tetragonal RbSr₂Co₅Ge₅ (space group P4/nmm, no. 129) / r²SCAN+rVV10 / crystallographic density Dx: 5.83 g/cc / decomposition energy (negative if stable): 47 meV atom⁻¹ / cohesive energy per atom: 4.12 eV per atom / density of states at the Fermi level: 0.38 per eV per atom
TaO(AsO4) (space group P4/n), neutral O vacancy, O-rich / HSE / energy of formation: 2.49 eV
trigonal NaLiMgTe₂ (space group P3m1, no. 156) / optB86b-vdW / crystallographic density Dx: 3.68 g/cc
orthorhombic LuBiS₃ (space group Pnma, no. 62) / HSE / calculated smallest valence-to-conduction band separation at the same k-point: 2.89 eV / calculated Eg (with SOC): 2.11 eV
orthorhombic Pb₃Ti₂O₇ (space group Cmc2₁, no. 36) / r²SCAN+rVV10 / E_f: -2.34 eV per atom
rhombohedral Cu₂Ni₃Mo₂O₁₀ (space group R3̄m, no. 166), (0001) facet, on: cation / r²SCAN+U / adsorption energy E_ads of NH₃ on a surface metal or metalloid cation: -1.96 eV
monoclinic Ni₈PdPt₃Ir₄O₃₂ (space group P2, no. 3), (100) facet / r²SCAN / E_surf: 1.35 J/m2
SiS2 (space group P21/c) / r²SCAN+D4 / calculated bandgap energy: 3.45 eV
orthorhombic Hf₁₀Pt₃B₁₇ (space group Amm2, no. 38) / r²SCAN / average volume per atom: 11.0 Å3/atom
Ti47CuGe48 (space group Pm) / r²SCAN / E_f: -0.60 eV per atom
tetragonal Cs₃Ca₂Br₂Cl₅ (space group I4/mmm, no. 139) / r²SCAN+rVV10 / crystallographic density Dx: 3.31 g/cc / decomposition energy (negative if stable): -1 meV atom⁻¹ / cohesive energy per atom: 3.89 eV per atom
hexagonal NbPtAl (space group P6₃/mmc, no. 194), (0001) facet / r²SCAN / E_surf: 1.60 J/m2
monoclinic TaSe₃ (space group P2₁/m, no. 11) / r²SCAN+rVV10 / E_f: -0.72 eV per atom
orthorhombic GaAlO₃ (space group Pna2₁, no. 33) / r²SCAN / shear modulus G: 91 GPa / Young's modulus (Y): 240 GPa
forsterite (Mg₂SiO₄) (space group Pnma, no. 62) / a search for surface states (r²SCAN) / calculated total in-gap energy width of surface states: 1.02 eV / calculated band gap narrowing due to occupied surface states: 0.12 eV / calculated band gap narrowing due to unoccupied surface states: 0.89 eV
tetragonal Y₁₆CdSi₁₁ (space group P4̄, no. 81) / r²SCAN / crystallographic density Dx: 4.45 g/cc / decomposition energy (negative if stable): 37 meV atom⁻¹ / cohesive energy per atom: 4.99 eV per atom / density of states at the Fermi level: 0.27 per eV per atom
orthorhombic BaHgTe₂ (space group Pca2₁, no. 29), (010) facet / r²SCAN+rVV10 / ionization potential (IP): 5.74 eV
W2MoAu2Si5 (space group Pmmn) / r²SCAN / crystallographic density Dx: 11.48 g/cc / decomposition energy (negative if stable): 22 meV atom⁻¹ / cohesive energy per atom: 5.44 eV per atom / density of states at the Fermi level: 0.16 per eV per atom
rhombohedral GeS (space group R3̄m, no. 166) / r²SCAN+D4 / crystallographic density Dx: 4.06 g/cc / decomposition energy (negative if stable): 40 meV atom⁻¹; vs experiment: GeS (amorphous): density 3.31 g/cm³ (freshly precipitated powder)
LiSr15(O2)16 (space group P1), (001) surface / r²SCAN / E_surf: 0.42 J/m2
hexagonal KCuTe (space group P6₃/mmc, no. 194), Te vacancy / the study of a defect in HSE06 (on r²SCAN's structures) / donor ionisation energy EC − ED calculated with HSE06: 1.58 eV / defect acceptor charge transition level (CTL) relative to EV from the HSE06 hybrid functional: 1.47 eV / HSE06-calculated depth of the deepest anion vacancy defect level, measured from the nearer of the VBM and CBM: 0.19 eV
tetragonal HfGeTe (space group P4/nmm, no. 129), (001) facet / r²SCAN+rVV10 / electron work function: 4.83 eV
trigonal PbThCl₆ (space group P3̄1c, no. 163) / r²SCAN+rVV10 / net magnetic moment μ: 0.00 μB per atom
monoclinic Cs₂Ti₂O₅ (space group C2/m, no. 12) / r²SCAN / compression modulus: 59 GPa
monoclinic Hf₂Zr₂TiC₄N (space group C2/m, no. 12), dilute Cu dopant / r²SCAN / copper heat of solution: 2.30 eV / heat of solution of copper at its solubility limit: 2.30 eV / misfit volume of Cu: 10.8 Å³ / heat of solution at saturation minus that from the element: 0.00 eV
tetragonal SnSi₄ (space group I4₁/a, no. 88) / r²SCAN+rVV10 / average volume per atom: 22.5 Å3/atom
tetragonal Ra₂Ba₂O(O₂)₃ (space group P4/nmm, no. 129), (001) facet / HSE06, as a correction to r²SCAN (remark: about 0.9 eV less on a face of like energy) / HSE06 E_vac − E_VBM at the most stable surface: 4.50 eV / electron affinity (EA) from the HSE06 hybrid functional: 1.39 eV
monoclinic Na₄P₂S₆ (space group C2/m, no. 12) / HSE / calculated bandgap energy: 3.91 eV
hexagonal Ni₃HgIn₂ (space group P6/mmm, no. 191) / r²SCAN / crystallographic density Dx: 9.82 g/cc / decomposition energy (negative if stable): 66 meV atom⁻¹ / cohesive energy per atom: 3.29 eV per atom / density of states at the Fermi level: 0.54 per eV per atom
orthorhombic Ba₁₆Ag₁₅SiSb₁₅Te (space group Amm2, no. 38) / HSEsol / calculated bandgap energy: 0.00 eV
hexagonal CdAs₂O₆ (space group P6₃/mcm, no. 193) / r²SCAN+rVV10 / E_f: -1.47 eV per atom
tetragonal Be₂GeSiN₄ (space group I4̄2m, no. 121) / evGW0 from r²SCAN / lowest direct quasiparticle bandgap at the evGW₀ level: 5.37 eV